| Formula | Case | Theory | Remark | Result |
|---|---|---|---|---|
| bare RuAl(110) | surface Ru atom (bonded to H, 6 Al and 4 Ru, and to C of the adsorbate; 0.1 Å above the adsorbate-free surface's top heavy atom) beside reacted HCOOH (split into CHO2 (on Al and Ru) and H (on Ru)), coverage 1.00 per nm² | r2SCAN ΔSCF on r2SCAN+rVV10 geometries | its lab check passed, but had no case like this; other products may be lower | Ru 3d5/2 relative binding energy (substrate line set to zero) 0.51 eV; initial-state component of the Ru 3d5/2 binding energy shift with respect to the substrate line 0.45 eV; screening component of the substrate-referenced ruthenium 3d5/2 binding-energy shift 0.06 eV |
| InGaZnO4 in a low-density amorphous state at 5.53 g/cm³ | O atom (bonded to 1 In, 1 Ga and 1 Zn at 1.89 to 2.04 Å), quenched, defect-free, sample ID 7 | r2SCAN with semicore states | such values missed their lab check; a learned potential made the glass | ¹⁷O QCC (C_Q) 4.28 MHz |
| initially bare Si0.5Ge0.5(100), with buckled dimers (p(2×2)), after adsorbing 6.5 F per nm² | periodic surface cell, 1.23 nm² in area | r2SCAN+rVV10 | a rebuilt layer, which a real surface needn't reach; from a provisional projection; one random arrangement of the alloy | pre-modification mean ICOHP of intact back-bonds to Ge and Si at surface Si sites that receive 1 added F -5.48 eV; average ICOHP of intact back bonds to Ge and Si after modification, for surface Si bonded to 1 added F -5.41 eV |
| amorphous In-Ga-Zn-O (In:Ga:Zn = 1:3:6) | Zn atom (bonded to 4 O; 3.62 Å from the defect) (the lower in coupling of 2 such) at interstitial H (charge +1; as a hydroxyl; nearest metals Zn at 2.2 Å, Zn at 2.4 Å, Zn at 2.4 Å, Ga at 2.6 Å and Zn at 2.8 Å) | HSE06 on r2SCAN geometries | such values missed their lab check; a learned potential made the glass; includes a lasting rearrangement of the glass; the sign means little, as η is near 1 | nuclear quadrupole coupling constant C_Q of ⁶⁷Zn 26.5 MHz |
| bare SrO-terminated tetragonal SrTiO3(001) | etch step *Sr + *OH + HCl(g) → *Sr-Cl + H2O(g) (HCl turning OH into H2O, with its Cl going to Sr; once the site has reacted with 1 HCl), periodic surface cell, 1.21 nm² in area | r2SCAN+rVV10 | the saddle covers only a later part of the step | ZPE correction to the activation energy from the adsorbed state 0.02 eV; ZPVE correction to the saddle-point energy relative to isolated reactants 0.03 eV |
| Mo(C2H4)Cl3 adsorbed on Mo(110) | - | r2SCAN+rVV10//rev-vdW-DF2 | the same calculation in rev-vdW-DF2 missed its lab check | formation energy ΔE_f with respect to solid molybdenum and gaseous CH4, HCl and H2 -4.11 eV |
| amorphous Al2O3 with 7.2 OH per nm² | reaction O-[C4H12NSi]* + AlMe2(OiPr) → O-AlMe(OiPr)* + [C4H12NSi]Me (AlMe2(OiPr) = isopropoxodimethylaluminium) at a full inhibitor layer of bis(dimethylamino)dimethylsilane (bound by SiMe2(NMe2)2 + H* → SiC4H12N* + C2H7N; 1.8 per nm²), 1.11 nm² cell | rev-vdW-DF2//r2SCAN+rVV10 | not checked against measurements; one patch of a glass that a learned potential made; the slab has a lower form | apparent barrier (transition state vs. separated reactants) 0.92 eV; E_TS − E_IS, with the adsorbed state as initial state (IS) 2.60 eV; final-state energy with products adsorbed, relative to reactants at infinite separation -1.01 eV; ΔE_r for non-interacting reactants going to non-interacting products 0.16 eV |
| pseudomorphic Zr/MgO(100) with a clean substrate surface | 2 ML | r2SCAN+rVV10 | - | work function 4.13 eV; d_min between first-ML atoms and substrate O 2.46 Å; top-layer spin magnetic moment per atom (Hirshfeld, absolute value) 0.45 μB; top-layer d-band centroid relative to the Fermi energy 1.58 eV |